First-principles data

Task: estimate the RPBE-D3//r²SCAN+rVV10 result for F2 on GaN(0001) where each top Ga atom carries either OH (three in four) or H2O (one in four) (intact molecule, surface coverage 0.95 nm^-2) (remark: not checked against measurements; the slab has an unscreened polarization field; the surface is metastable, as it has a lower form; at best metastable, as a reacted form is lower in r2SCAN+rVV10).
Answer: adsorption energy E_ads (negative = exothermic) -0.24 eV

Task: estimate the r²SCAN molecular dynamics result for the recoil ejection of OH from the surface of a-InGaZnO4 with OH (reconstructed) (T = 0 K, supercell area 1.16 nm², one trajectory following a 5.342 eV outward normal recoil of the whole OH species, with its O atom 0.61 Å deeper than the topmost atom and 2 O–Zn bonds to the surface) (remark: a learned potential made the glass).
Answer: maximum slab-atom displacement d_max as the OH clears the surface 0.68 angstrom

Q: What does LAK on r²SCAN geometries give for an O atom (bonded to 4 In; 2.73 Å from the defect) at an O vacancy with one H 2.5 Å away (charge -1; as H on metal; the missing O was bonded to 3 In; the metals nearest to the vacant site are In at 1.6 Å, In at 1.9 Å, In at 2.2 Å, Ga at 3.2 Å and In at 3.5 Å) in non-crystalline In-Ga oxide of metal composition In:Ga = 1:1 (remark: such values missed their lab check; a learned potential made the glass; metals trap two of the electrons, and in HSE06 such forms are almost never as stable as charge +1)?
A: The ¹⁷O quadrupolar coupling constant C_Q is -2.68 MHz.

Task: estimate the r²SCAN ΔSCF result for an O atom (neighbours Zn at 1.95 Å (which has 4 O), Zn at 2.00 Å (4 O), Ga at 2.04 Å (4 O), Zn at 2.05 Å (4 O); 2.57 Å from the defect) at interstitial H (charge -1; as H on metal; nearest metals Ga at 1.7 Å, Zn at 1.7 Å, Ga at 2.6 Å, Zn at 2.9 Å and Zn at 3.3 Å) in amorphous Ga-Zn oxide (Ga:Zn = 1:2) (remark: not checked against measurements; a learned potential made the glass; usually not the lowest form at this charge; without the cell's charged background, about 0.2 eV higher per unit of positive charge).
Answer: ΔEB(O 1s) with respect to the pristine-film O average -0.01 eV

Task: estimate the result of a collision-limit estimate on ωB97M(2)//PBE0-D3(BJ) with Lindemann falloff for the gas-phase reaction CH3CH2N(CH3)CH3 → CH3CH2NCH3 + CH3 (remark: not checked against measurements).
Answer: log10 of the upper limit to the rate constant in s⁻¹ at 300 °C in 100 Pa of N2 -10.8

Q: What does ωB97M-V/SMD//B3LYP-D4 give for the aqueous cleavage of the Si-O bond of Si(OSiH3)2(CH3)-OSiH3 (a cluster model of a low-k organosilicate) by HF with H3O⁺ (3 further explicit waters, etchant at 1 mol/L, its parts already together, associative path) (remark: this method missed its lab check; the change with temperature is unreliable)?
A: The ΔG‡ at 80 °C (maximum rise in G from the reactants or any prior minimum) is 97.5 kJ/mol and the base-10 logarithm of the per-bond Eyring rate in s⁻¹ at 80 °C and a pre-associated etchant concentration of 1 mol L⁻¹ is -1.5.

Task: estimate the r2SCAN meta-GGA result for an O atom (bonded to 4 In; 3.81 Å from the defect) at interstitial H (charge -1; as a hydroxyl; nearest metals Ga at 2.3 Å, In at 2.5 Å, In at 2.5 Å, In at 2.8 Å and Ga at 3.1 Å) in amorphous In-Ga oxide (In:Ga = 1:2) (remark: such values missed their lab check; a learned potential made the glass; metals trap two of the electrons, and in HSE06 such forms are almost never as stable as charge +1; includes a lasting rearrangement of the glass).
Answer: ¹⁷O quadrupolar coupling constant C_Q -2.82 MHz and asymmetry ηQ of the quadrupole coupling tensor 0.66

Q: What does HSE06 hybrid DFT give for an O vacancy near the interface of HfO2/SiO2 on Si(001) (model 2) (0.3 Å into the amorphous HfO2 from interface 3, the second interface of SiO2 with HfO2, at a site bonded to 3 Hf, Fermi level at the VBM of Si, against O2 molecules) (remark: one site in one model; not checked against measurements)?
A: The E_form(q = +1) is 5.96 eV and the E_form(q = 0) is 6.64 eV.

Task: estimate the r2SCAN meta-GGA result for an In atom (bonded to 5 O; to 6 O without the defect; 3.01 Å from the defect) at an O vacancy with one H 3.9 Å away (charge +1; as H on metal; the missing O was bonded to 1 In and 3 Zn; the metals nearest to the vacant site are Zn at 2.0 Å, Zn at 2.1 Å, Zn at 2.4 Å, In at 2.5 Å and In at 3.0 Å) in amorphous mixed oxide of indium, gallium and zinc in the atomic proportions 3:1:1 (remark: such values missed their lab check, which had only other elements; a learned potential made the glass; the sign means little, as η is near 1).
Answer: ¹¹⁵In quadrupolar coupling constant C_Q -234 MHz and asymmetry ηQ of the quadrupole coupling tensor 0.95

Task: estimate the r²SCAN on HSE06 geometries result for a substitutional Be impurity at the B site in h-BN in P63/mmc, No. 194 (at the measured lattice, charge 0, spin 1/2, about C2v symmetry, nucleus: N with 3 B at 1.44 to 1.45 Å, 2.45 Å from the atom with the most spin, mean of 2 alike) (remark: in a test radical the isotropic part was over 25% off the all-electron value).
Answer: a_iso(¹⁴N) 2.49 MHz and ¹⁴N anisotropic hyperfine constant b (A∥ = a + 2b) 2.27 MHz

Q: What does ωB97M-V/SMD//B3LYP-D4 give for the aqueous oxidation of the Zn-Te bond of Zn(OH)(H2O)2-TeH (a cluster model of ZnTe) by Br2 (3 further explicit waters, etchant at 1 mol/L, multistep oxidation) (remark: this method missed its lab check; a structure keeps a stray imaginary mode; includes the metal's uptake of water; the metal may hold too few waters)?
A: The E_elec(PC) rel. to isolated reactants is -275.4 kJ/mol.

Q: What does r²SCAN-D4/SMD//B3LYP-D4 with no outer waters give for the binding of Br⁻ to [Mn(H2O)6]²⁺ in aqueous solution to form [MnBr(H2O)5]⁺ and H2O (remark: the same calculation in ωB97M-V/SMD missed its lab check; the method's mean absolute error on like measurements is 10.1 log units)?
A: The log₁₀ K_bind (25 °C) is 7.1.